DFT results

The (110) surface of Au2GaSb [I-42d] (6.4 Å film) was studied in hybrid DFT (HSE06) (remark: doubtful: the cell's symmetry or starting geometry may have kept it from a lower structure), where its work function Φ equals 4.68 eV.
Within EV93, a (10-10) film of TaW6 (about 10 Å thick ({541} on the underlying cubic axes), with Mo for the outermost W) is found to have a theoretical electronic band gap of 0.00 eV.
The (11-20) surface of SnHgS2 [R-3m] (5.4 Å film) was studied in DFT (PBEsol), where its ionization energy equals 5.47 eV.
Within GAM, the (010) surface of HfFeB4 [Cmmm] (9.0 Å film) is found to have a theoretical electronic band gap of 0.00 eV.
Within mBEEF, the (110) surface plane of tetragonal Al2La3Mg [P4/mmm] (5.3 Å film) is found to have a D(E) averaged from about 0.2 eV below to about 0.2 eV above E_F of 0.953 states/eV per atom.
Within HISS, the (11-20) surface plane of rhombohedral RbBiF6 (rubidium hexafluorobismuthate) [R-3] (3.9 Å film) is found to have a theoretical minimum direct energy gap of 6.603 eV.
The neutral Cu_Ni defect (site 6 of 7) in orthorhombic CuNi14Co [Amm2] (48-atom cell, from the pure elements) was studied in DFT (PBEsol), where its formation enthalpy equals 0.17 eV.
Within DFT (r2SCAN), the neutral Si_i defect in rhombohedral Al4PtSi [R-3m] (24-atom cell, from the pure elements) (remark: doubtful) is found to have a formation enthalpy of 1.85 eV.
Within DFT (r2SCAN), Ge substituting for As (8-fold site) in CaRh4As3 [P4/mmm] (1 in 12) is found to have an a-axis lattice constant of 4.090 Å, a c of 8.099 Å, an average bond length at the dopant site (8 nearest neighbors) of 2.517 Å and a ΔV/V (per-atom volumes) of 0.007 %.
Within hybrid DFT (HSE06), the (110) surface plane of orthorhombic Ba4P2O [Cmce] (9.7 Å film) is found to have a mean NN distance of 2.783 Å, a z_max − z_min of the slab's atomic positions of 9.036 Å and a minimum atomic pair distance r_min of 2.513 Å.
The neutral O_i defect in trigonal Ta2ZrK3O9 [P-3m1] (45-atom cell, from the pure elements) was studied in MACE-MPA-0 (machine-learned potential), where its formation enthalpy equals 1.09 eV.
The Ag_Pb defect (site 2 of 3) in tetragonal CdPb6Te7 [I4/mmm] (1 in 12) was studied in DFT (PBEsol), where its energy of substitution equals 1.43 eV.
tetragonal Sn2CeMg [I-42m] was studied in MACE-MPA-0 (machine-learned potential) (remark: without LO-TO splitting), where its maximum zone-center phonon frequency (no LO-TO splitting) equals 189 1/cm.
The Zn_Al defect in orthorhombic AlPt2 [Pnma] (1 in 8) was studied in hybrid DFT (HSE06), where its energy of substitution equals 1.48 eV.
Within r2SCAN+SOC, the (101) surface of Ta3WRu2 [P4/mmm] (6.0 Å film) is found to have a work function Φ of 4.25 eV.
Within DFT (PBEsol), the neutral V_Ni defect (next to 8 Al, 2 Ni and 2 Pt) in triclinic Al5Ni3PtTi [P1] (30-atom cell) is found to have a D(E) averaged from about 0.4 eV below to about 0.4 eV above E_F of 0.498 states/eV per atom.